Ga2ZnAu2La(11-20) surface in P-3m1, slab thickness = 8.8 Å by r2SCAN => surface energy 1.01 J/m²
ZnPd4Y2Si3 in P-4m2, neutral Pd vacancy defect (site 1 of 3), supercell size: 30 atoms, reference: pure elements by PET-OMat-S (machine-learned potential) => formation energy 2.15 eV
Rh4Fe in I4/mmm, Os substitutional on Fe, 1 in every 5 substituted by r2SCAN (remark: not the ground state) => substitution energy 0.31 eV
GaZn8Ag2 in C2/m by HSE12 => density of states within about 0.4 eV of the Fermi level 0.232 states/eV per atom
Cu3Ag4(110) surface in C2/m, slab thickness = 10.9 Å by HSE06 (remark: doubtful: it includes the strain energy of another functional's geometry) => surface energy 1.06 J/m²
Ga2Sc4O(100) surface in I4/mmm, slab thickness = 6.3 Å by r2SCAN => density of states within about 0.2 eV of the Fermi level 0.997 states/eV per atom
LaCoSb2 in P4/nmm, (100) surface, 6.5 Å film by PBEsol+SOC => magnetic moment 0.30 μB per atom
NdSbTe in P4/nmm by r2SCAN+SOC (remark: doubtful: the run may have ended in a false, metastable or unconverged electronic or spin state) => magnetic moment 1.05 μB per atom
CuGe3As4 in Pmn21 by r2SCAN+D3(BJ)-ATM (remark: doubtful: it includes the strain energy of another functional's geometry) => formation energy 0.02 eV per atom
SnPtRuSc in I-4m2, Ge substitutional on Sn, 1 in every 8 substituted by PBEsol => density of states within about 0.4 eV of the Fermi level 0.295 states/eV per atom
CuLa3(100) surface in Pnma, slab thickness = 10.5 Å by r2SCAN => work function 2.94 eV
ScYN2 in Pmmm, neutral Y vacancy defect (site 1 of 2), 24 atoms/cell by PBEsol (remark: doubtful: the moment doesn't fit the electron count, so bands are partly filled on this k-mesh) => net spin moment of the cell 0.514 μB, largest spin moment on one atom 0.105 μB